{"formula": "the fourth intermediate in the aqueous cleavage of the Si-N bond of Si(NH2)2-NH in the ring Si(NH2)2NH(SiH2NH)3 (a cluster model of silicon nitride) by HF with H3O⁺", "case": "3 further explicit waters, etchant at 1 mol/L, its parts already together, associative path; at this point: adduct", "xc": "ωB97M-V/SMD//B3LYP-D4", "Si-N Wiberg bond order (bond to the leaving group)": 0.46, "central Si atomic charge (IAO) [e]": 1.76, "IAO charge on the leaving N [e]": -0.94}
{"formula": "second transition state (TS2) on the pathway in which HF2⁻ attacks SiF3-N(CH3)SiH3 (a cluster representing SiCN) in water and breaks its Si–N bond", "case": "3 further explicit waters, etchant at 1 mol/L, associative path; at this point: H transfer", "xc": "ωB97M-V/SMD//B3LYP-D4", "Si-N Wiberg bond order (bond to the leaving group)": 0.61, "central Si atomic charge (IAO) [e]": 2.02, "IAO charge on the leaving N [e]": -0.92}